DFT results

We ran DFT-r2SCAN on PmS2 (space group P21/c) and found that its ΔHf is -2.04 eV per atom. We ran DFT-r2SCAN on AgCa2Si3 (space group Fmmm) and found that its B0 is 68 GPa. When Ir3Sc5(10-10) (space group P63/mcm) is calculated with DFT-r2SCAN, the surface energy σ is 1.45 J m⁻². When F48Ge7Pb8V (space group P-1) is calculated with PBE0 (remark: the magnetic order is undecided), the magnetization M is 0.02 μB/atom.